Computed values

Task: estimate the TASK on r2SCAN geometries result for rutile-phase GeO$_{2}$ (space group P42/mnm) with 6.25% of the Ge atoms replaced by Mo (2.2×10²¹ cm⁻³) (periodic array of neutral dopants, at the undoped r2SCAN lattice, no spin-orbit coupling) (remark: not checked against measurements).
Answer: calculated mean energy of the third-lowest majority-spin Mo d level in the gap (above the valence band edge) 2.88 eV, calculated bottom of the third-lowest majority-spin Mo d level in the gap (above the valence band edge) 2.83 eV, calculated top of the third-lowest majority-spin Mo d level in the gap (above the valence band edge) 2.91 eV, filling of the third-lowest majority-spin Mo d level in the gap 0.0 % and share on Mo of the third-lowest majority-spin Mo d level in the gap 76 %